First-principles data

transition-state theory on rev-vdW-DF2//r2SCAN+rVV10 predicts that the reaction Hf(NMe2)4 → C8H23HfN4* + H* (by C-H scission; Hf(NMe2)4 = tetrakis(dimethylamido)hafnium) at a full inhibitor layer of butylsilane (bound by SiH3(nBu) → SiC4H11* + ½ H2; 4.7 per nm²) on bare W(110) (1.48 nm² cell, gas at 10 Pa) (remark: not checked against measurements; with estimated vibrations) has a Arrhenius activation energy of the reaction from the adsorbed state (250 °C) of 2.67 eV, a log10 of the rate constant of the reaction from the adsorbed state in s⁻¹ (250 °C) of -17.2 and a log10 of the reaction probability per collision (250 °C) of -32.2.
transition-state theory on r2SCAN+rVV10 gives the reaction [C2H6N]* + Ru(tmm)(CO)3 → [C2H6N]Ru(tmm)(CO)2* + CO (Ru(tmm)(CO)3 = tricarbonyl(trimethylenemethane)ruthenium) at a full inhibitor layer of bis(dimethylamino)dimethylsilane (bound by SiMe2(NMe2)2 → SiC4H12N* + C2H6N*; 1.3 per nm²) on clean TiSi₂(001) with the C54 structure (lateral cell area 1.57 nm², under 10 Pa of gas) (remark: not checked against measurements; a higher saddle may lie on the way; from a constrained structure, not a true saddle; the constraint may raise the top; the slab has a lower form; the true top may be higher; with estimated vibrations) a Arrhenius activation energy of the reaction from the adsorbed state (250 °C) of 4.14 eV and a log10 of the rate constant of the reaction from the adsorbed state in s⁻¹ (250 °C) of -26.8.
transition-state theory on optB88-vdW//r2SCAN+rVV10 gives the reaction Mo(C6H6)(C6H5)* + H2 → Mo(C6H5)(H2)* + C6H6 (with the co-reactant's H-H bond parted) on Cu2O(100) with 5.6 bridging OH per nm² (a model of copper's native oxide), carrying the product of Mo(C6H6)2 → C12H11Mo* + H* (by C-H scission) (lateral cell area 1.43 nm², under 10 Pa of gas) (remark: not checked against measurements; a higher saddle may lie on the way; a lower path may exist; an approximate top, which may be no true saddle; an unconfirmed saddle; the precursor's own reaction is doubtful; with estimated vibrations) a Arrhenius activation energy of the reaction from the adsorbed state (250 °C) of 1.42 eV, a log10 of the rate constant of the reaction from the adsorbed state in s⁻¹ (250 °C) of -1.5 and a log10 of the reaction probability per collision (250 °C) of -14.4.
transition-state theory on optB88-vdW//r2SCAN+rVV10 predicts that the reaction Si(nPr)(OMe)3 → C6H15O3Si* + H* (by C-H scission; Si(nPr)(OMe)3 = trimethoxy(propyl)silane) on Co(0001) (clean surface) (lateral cell area 1.47 nm², under 10 Pa of gas) (remark: r2SCAN+rVV10 missed its lab check on sticking probabilities) has a Arrhenius activation energy of the reaction from the adsorbed state (250 °C) of 0.77 eV, a log10 of the rate constant of the reaction from the adsorbed state in s⁻¹ (250 °C) of 5.2, a log10 of the reverse rate constant in s⁻¹ (250 °C) of 6.3 and a log10 of the reaction probability per collision (250 °C) of -2.5.